reaction Al(CH3)Cl* → Al(CH3)* + Cl* on Al-terminated D023-ZrAl3(110)
functional: harmonic transition-state theory on r²SCAN+rVV10//rev-vdW-DF2
remark: the same calculation in rev-vdW-DF2 missed its lab check on barriers
log10 of the forward rate constant in s⁻¹ (200 °C): 11.1
log10 of the forward rate constant in s⁻¹ (300 °C): 11.4
log10 of the forward rate constant in s⁻¹ (400 °C): 11.6
log10 of the backward rate constant in s⁻¹ (300 °C, per site at unit coverages): 10.3

Cl-terminated α-cristobalite SiO2(101) (4.9 Cl nm⁻²), etch step (*O)3SiCl + HF(g) + H2O(g) → (*O)2SiClF + *OH + H2O(g) (HF breaking the Si-O back bond, with H2O as the proton's relay), 1.63 nm² cell
functional: RPBE//r²SCAN+rVV10
remark: r2SCAN+rVV10 missed its lab check on barriers; a better way to the gas may need less
overall barrier (largest rise from any state to a later one, desorption included): 1.33 eV

BSG (Si30B8O72, B:Si = 4:15), one CO2 molecule, at one cell's bottleneck, in a ring of 6 Si, 1 B and 7 O atoms, centred 1.88 Å from the nearest atom of the undisturbed glass, closest contact C to O 2.43 Å
functional: r²SCAN+rVV10
remark: not checked against measurements; the glass is a bond-switching model
barrier to permeation (highest point of the easiest path through the glass, relative to the free gas): 0.98 eV
barrier to diffusion (highest point of the easiest path through the glass, relative to the lowest site): 1.46 eV
zero-point correction to the barrier to permeation: 0.05 eV

MgO (space group Fm-3m), Fe on Mg's site, charge 0, spin 2, about C2h symmetry, nucleus: Fe with 6 O at 2.12 to 2.15 Å, part of the defect and with the most spin
functional: DD-PBE0 on HSE06 geometries
remark: transition-metal guests' couplings missed their lab check; the orbital term is left out, and may be large
isotropic ⁵⁷Fe hyperfine coupling a: -22.1 MHz
axial ⁵⁷Fe hyperfine coupling b (A∥ = a + 2b): 5.83 MHz

monoclinic hafnium oxide, niobium replacing hafnium next to a fluorine interstitial (Nb(Hf)–F(i)), charge -1, spin 1/2, about C1 symmetry, nucleus: Nb with 7 O at 2.02 to 2.35 Å and 1 F at 2.50 Å, part of the defect and with the most spin
functional: DD-PBE0 on HSE06 geometries
net spin on the atom (in its Voronoi cell): 0.795 electrons

HZO (space group Pc), gallium replacing hafnium next to nitrogen replacing oxygen (GaHf–NO), polar orthorhombic phase, Hf and Zr in alternate (001) planes, charge -1, spin 1/2, on the O site with 2 Hf and 1 Zr at a mean 2.11 Å, about C1 symmetry, nucleus: O with 2 Hf at 2.03 to 2.16 Å and 1 Zr at 2.16 Å, 2.68 Å from the atom with the most spin
functional: DD-PBE0 on HSE06 geometries
remark: this charge is never the stable one
isotropic ¹⁷O hyperfine coupling a: -15.0 MHz
axial ¹⁷O hyperfine coupling b (A∥ = a + 2b): -7.76 MHz
quadrupole coupling eQVzz/h of ¹⁷O: 1.55 MHz
net spin on the atom (in its Voronoi cell): 0.045 electrons

reaction Rh(acac)(cod)(g) + 19 H2O(g) → Rh(s) + 8 CO2(g) + 5 CO(g) + 57/2 H2(g), acac: acetylacetonate, cod: 1,5-cyclooctadiene
functional: ωB97M-V with measured sublimation enthalpies
remark: this method missed its lab check
reaction enthalpy at 298 K: 12.54 eV

reaction NiCp(NO)* → Ni(Cp)* + NO* on Si-terminated NiSi2(111) precovered with 7.8 H per nm², 1.15 nm² cell
functional: harmonic transition-state theory on rev-vdW-DF2
remark: this method missed its lab check on clean surfaces' barriers; the layer rearranges into a higher form than its reference, and a lower one may exist; may be too fast, as any rise to the separated fragments isn't counted
log10 of the forward rate constant in s⁻¹ (200 °C): 6.5
log10 of the forward rate constant in s⁻¹ (300 °C): 7.6
log10 of the forward rate constant in s⁻¹ (400 °C): 8.4
log10 of the reaction probability per collision from the gas (300 °C, if the layer doesn't block it): -5.5

purple plague (space group Fm-3m), freestanding 2.34-nm-thick (110)-oriented thin film, 11 atomic layers
functional: PBEsol on rescaled r²SCAN geometries
density of states at the Fermi level: 0.314 states/(eV atom)

amorphous 5:1:6 indium-gallium-zinc oxide, O atom (bonded to 1 In, 1 Ga and 1 Zn; 3.70 Å from the defect) at interstitial H (charge -1; as a hydroxyl; nearest metals Zn at 2.3 Å, Zn at 2.4 Å, Zn at 2.5 Å, In at 2.9 Å and Zn at 2.9 Å)
functional: r²SCAN
remark: such values missed their lab check; a learned potential made the glass; it may ionize in a larger cell; metals trap two of the electrons, and in HSE06 such forms are almost never as stable as charge +1; includes a lasting rearrangement of the glass
quadrupole coupling C_Q of ¹⁷O: 5.16 MHz
field-gradient asymmetry η: 0.27

reaction Ru(cymene)(chd)* → Ru(chd)* + cymene* on Ru(10-15) precovered with 5.9 O per nm², 1.69 nm² cell, chd: 1,3-cyclohexadiene, cymene: p-cymene
functional: r²SCAN+rVV10//rev-vdW-DF2
remark: the same calculation in rev-vdW-DF2 missed its lab check on clean surfaces' barriers; the barrier may be far too high, as the path may not begin at the reactant's lowest pose; the layer rearranges into a higher form than its reference, and a lower one may exist; the search may have missed a lower arrangement of the layer; the path may rise further; only an estimate, as no saddle converged
energy of the transition state relative to the gas-phase reactant: -2.87 eV

single adatom of Al at a step of type A (square microfacet) on Pd(111)
functional: r²SCAN+rVV10
remark: this method missed its lab check on barriers; the adatom is metastable, as it's lower once it enters or rearranges the surface; the slab's magnetism may be an artefact
hopping barrier on the upper terrace: 0.167 eV
hopping barrier along the step's foot: 0.592 eV
barrier for descending the step by a hop, from its upper edge: 0.609 eV
Ehrlich-Schwoebel barrier by a hop (descent saddle less terrace saddle): 0.559 eV
barrier for descending the step by exchange, from its upper edge: 0.067 eV
Ehrlich-Schwoebel barrier by exchange (descent saddle less terrace saddle): 0.018 eV

amorphous InZnO_x (In/Zn = 1/2), Zn atom (bonded to 5 O; to 4 O without the defect; 2.70 Å from the defect) at an O vacancy (charge +2; the missing O was bonded to 2 In and 2 Zn; nearest metals Zn at 2.2 Å, Zn at 2.7 Å, In at 2.8 Å, In at 3.0 Å and Zn at 3.1 Å)
functional: HSE06 on r²SCAN geometries
remark: such values missed their lab check; a learned potential made the glass; the sign means little, as η is near 1
quadrupole coupling C_Q of ⁶⁷Zn: -22.9 MHz

AlH2(Me-amd) adsorbed on Al-terminated NiAl(100), Me-amd: N,N'-dimethylacetamidinate
functional: optB88-vdW//rev-vdW-DF2
remark: the same calculation in rev-vdW-DF2 missed its lab check on binding energies
harmonic free energy of adsorption at 10 Pa (200 °C): -2.09 eV
harmonic free energy of adsorption at 10 Pa (300 °C): -1.74 eV
harmonic free energy of adsorption at 10 Pa (400 °C): -1.40 eV

(111) face of bare platinum, ordered monolayer of the phosphonic acid C18H39O3P (R-PO(OH)2 → RPO3* + H2, R = octadecyl)
functional: optB88-vdW on rev-vdW-DF2 geometries
remark: not checked against measurements; a small difference, which magnifies errors
reaction energy per added molecule (on going from 3.75 to 4.28 per nm², negative if favourable): -2.5 eV
reaction energy per added molecule (on going from 4.28 to 5.00 per nm², negative if favourable): -1.2 eV

SiO2/Si(111) (model 2), O atom (bonded to 3 Si at 1.75 to 1.89 Å; 1.8 Å from the defect's centre; 1.4 Å into the amorphous SiO2 from the interface) at a Si dangling bond (backed by three O) (charge +1; 1.0 Å into the amorphous SiO2 from the interface) in a stack
functional: HSE06 ΔSCF
remark: atoms' shifts narrowly missed their lab check; one small model of the interface
core-level O 1s binding-energy shift (relative to the same atom without the defect): 2.44 eV

Sn-doped tetragonal ZrO2 (P42/nmc) with 6.25% of the cation sites substituted, clamped to the polar phase's (111) plane at +2% biaxial strain, in its own lowest orientation, one quasi-random Zr30Sn2O64 cell
functional: HSE06 on r²SCAN+rVV10 geometries
remark: not checked against measurements; the tetragonal cell is distorted, and is tetragonal only on average
calculated band gap (counting any defect levels): 5.72 eV

product complex of the gas-phase protonolysis Al(N(CH3)2)3 + HBr → Al(N(CH3)2)2Br + HN(CH3)2, singlet
functional: r²SCAN-D4//ωB97X-D3(BJ)
remark: not checked against measurements
enthalpy at 298 K relative to the separated reactants: -207.1 kJ/mol

amorphous In2O3 (a-In2O3), O atom (bonded to 4 In; 3.23 Å from the defect) at interstitial H (charge +1; as a hydroxyl; nearest metals In at 2.5 Å, In at 2.6 Å, In at 2.7 Å, In at 2.8 Å and In at 3.0 Å)
functional: HSE06 on r²SCAN geometries
remark: such values missed their lab check; a learned potential made the glass
quadrupole coupling C_Q of ¹⁷O: -3.40 MHz

wurtzite beryllium oxide (space group P63mc), lithium replacing beryllium next to a hydrogen interstitial (Li(Be)–H(i)), charge 0, Cs symmetry, local vibrational mode: the only one, mainly a stretch of O-H
functional: r²SCAN
share of the mode's kinetic energy (on the defect's H): 0.95
share of the mode's kinetic energy (on an O 0.96 Å from the defect's H): 0.05
angle of the motion from the c axis (for the defect's H): 10 degrees

(Sr, Nb) co-doped monoclinic Hf0.5Zr0.5O2 (P21/c) with 6.25% Sr and 12.5% Nb on the cation sites, stress-free, one quasi-random Hf13Zr13Nb4Sr2O64 cell
functional: HSE06
mean static permittivity (at fixed strain): 20.6
lowest principal static permittivity (at fixed strain): 16.4
middle principal static permittivity (at fixed strain): 22.1
highest principal static permittivity (at fixed strain): 23.3

MgF2 bulk (space group P42/mnm), etch reaction MgF2(s) + 2 THF(g) → MgF2(THF)2(g)
functional: ωB97M-V//r²SCAN+rVV10
remark: only r2SCAN+rVV10 has a lab check's verdict
overall reaction energy per atom removed: 1.81 eV

gas-phase addition Mo((CH3)3CN)2Cl2 + HI → Mo((CH3)3CNH)((CH3)3CN)Cl2I
functional: ωB97M-V//ωB97X-D3(BJ)
remark: not checked against measurements
reaction enthalpy at 298 K: -77.5 kJ/mol
Gibbs energy of reaction at 100 °C and 1 bar: -19.2 kJ/mol
Gibbs energy of reaction at 200 °C and 1 bar: -3.4 kJ/mol
Gibbs energy of reaction at 300 °C and 1 bar: 12.3 kJ/mol
Gibbs energy of reaction at 400 °C and 1 bar: 27.9 kJ/mol

EtSH adsorbed on fluorinated monoclinic ZrO2(001), with 7.5 bridging F per nm², coverage 0.93 per nm², intact
functional: HSE06-D3//r²SCAN+rVV10
remark: not checked against measurements
adsorption energy (negative if bound): -1.21 eV